First-principles data

At the HSE06 level, monoclinic perovskite BiMnO3 (C2/c) shows a local spin moment on Mn of 3.35 Bohr magnetons. As measured, BiMnO3 (monoclinic perovskite, C2) has an ordered moment of 3.2 μB (for Mn, 20 K, neutron powder diffraction).